Computed values

r²SCAN predicts that MgNaAgSnS4 (I-4) (+2.4% uniaxial strain along [001], other dimensions held) has a mean distance to the nearest neighbour of 2.487 Å, a shortest distance from S to its first shell of neighbours of 2.419 Å and a longest distance from S to its first shell of neighbours of 2.713 Å.
HSE06 gives PbSn2ZnTe4 (C2/m) (on the lattice of CdSn2ZnTe4) a calculated band gap of 0.00 eV.